Task: estimate the vdW-DF3-opt2 result for Al₅Cr₂Hf (C2/m).
Answer: mean density of states in a window of roughly ±0.4 eV centred on E_F 0.629 states/eV per atom

Task: estimate the HISS result for Sc4As3S (Cmmm).
Answer: mean density of states in a window of roughly ±0.4 eV centred on E_F 0.198 states/eV per atom

Task: estimate the vdW-DF3-opt2 result for skutterudite Ru₄YP₁₂.
Answer: mean density of states in a window of roughly ±0.4 eV centred on E_F 0.182 states/eV per atom

Q: What does vdW-DF-cx give for a Sb_{Ge} center in Ga₃IrMg₃Ge₂ (P31m) (site fraction 1/6)?
A: The mean density of states in a window of roughly ±0.4 eV centred on E_F is 0.310 states/eV per atom.